Calculated properties

At the GGA-PBEsol level, FeCoAl2 (P4/mmm) (under +2.25% of biaxial strain in the (001) plane) shows an a of 2.894 Å and a cell parameter along the c axis of 5.576 Å.
According to GGA-PBEsol, In2AlAsSb2 (F222) has an atomic volume of 24.0 A^3/atom.
At the HSE06 level, the Cs₂MnF₂Cl₄ (100) surface (I4/mmm, no. 139) (3.4 Å film) shows a largest atomic spin magnetic moment of 2.837 μ_B.
According to r²SCAN, the As_Ge defect in CaMgGe (P4/nmm, no. 129) (1 in 8) has a ΔE_sub of -0.59 eV.
According to AM05, a (0001)-oriented slab of Li (about 15 Å thick, with Mn for the outermost Li) has an electron work function of 3.42 eV.
According to r2SCAN+D3(BJ), a sheet of MoReS3Se (P2/m) (1 layer) (remark: doubtful) has an electron work function of 4.75 eV.
According to LDA, the V_In× defect in InAlSb₂ (P4̄m2, no. 115) (32-atom cell, from the pure elements) (remark: doubtful: it includes the strain energy of another functional's geometry) has a formation energy of 2.52 eV.
According to MACE-MPA-0 (machine-learned potential), laurionite-type SrHOI has an atomic volume of 23.7 A^3/atom.
According to GGA-PBEsol, Ti₆AlSn (P3̄m1, no. 164) has a formation enthalpy of -0.32 eV per atom.
At the HSE06 level, the Y_Pt× defect (site 4 of 4) in Y₂Pt₉Ag (P4/mmm, no. 123) (24-atom cell, from the pure elements) (remark: doubtful: it includes the strain energy of another functional's geometry) shows a formation energy of -2.11 eV.
At the GGA-PBEsol level, the (10-10) surface of MgYNi2Si2 (P-3m1) (17.4 Å film) shows a density of states within about 0.2 eV of the Fermi energy of 0.584 states/eV per atom.
At the HSE06 level, a sheet of CoTeMoO6 (P21212) (1 layer) (remark: not the ground state; doubtful: it includes the strain energy of another functional's geometry) shows a formation enthalpy of -1.53 eV per atom.